Simulation summary

| Compound | Space group | Functional | C_abs/V of a small sphere in water (400–700 nm) [μm²/μm³] | C_abs/V of a small sphere in water (700–1350 nm) [μm²/μm³] |
|---|---|---|---|---|
| Hf₈C₅N₃ | R3̄m | DFT-r2SCAN | 18 | 16 |
| Zr₂AlSb₃ | P4̄m2 | DFT-r2SCAN | 8.8 | 5.7 |
| TiPd₁₂Cu₃ | P4/mmm | DFT-r2SCAN | 14 | 3.4 |
| ordered MoTe₀.₅Se₀.₅S | P3m1 | r2SCAN+rVV10 | 6.0 | 0.97 |
| Y₄IrAl₁₂ | Im3̄m | DFT-r2SCAN | 13 | 4.6 |
| NbMnP | P-62m | DFT-r2SCAN | 13 | 4.1 |
| Sc4Rh2CuIn | R-3m | DFT-r2SCAN | 19 | 9.4 |
| TmZnGa | P6₃/mmc | DFT-r2SCAN | 20 | 6.0 |
| Ca₂PdP₃ | Fmmm | DFT-r2SCAN | 10 | 6.5 |
| Y₈GeSe₃S₄ | R3̄m | DFT-r2SCAN | 33 | 13 |
| ordered Ta₀.₈Nb₀.₂Rh | P4/mmm | DFT-r2SCAN | 11 | 6.0 |
| YNiCuSn | F4̄3m | DFT-r2SCAN | 17 | 4.2 |
| Cu8Ga3 | C2/m | DFT-r2SCAN | 22 | 2.0 |
| IrPdZnSn | I4̄m2 | DFT-r2SCAN | 19 | 6.6 |
| Sr₂Ru₂BP₂ | C2/m | DFT-r2SCAN | 15 | 8.8 |
| Sc2MgAu4Ga | R-3m | DFT-r2SCAN | 23 | 4.0 |
| CaPt₅Sb | R3̄ | DFT-r2SCAN | 14 | 4.1 |
| Cu₆Au | R3̄m | DFT-r2SCAN | 28 | 1.4 |
| LaBN | Cmcm | DFT-r2SCAN | 21 | 12 |
| LaNiIrGa₂ | P4/nmm | DFT-r2SCAN | 17 | 5.7 |
| ThCd₂ | P6/mmm | DFT-r2SCAN | 17 | 3.7 |
| Y₂CoIr₃Si₄ | P4̄m2 | DFT-r2SCAN | 20 | 5.4 |
| Zr₃Ir | I4̄2m | DFT-r2SCAN | 15 | 3.8 |
| BaRu₂Ga₂B | P4/mmm | DFT-r2SCAN | 14 | 7.6 |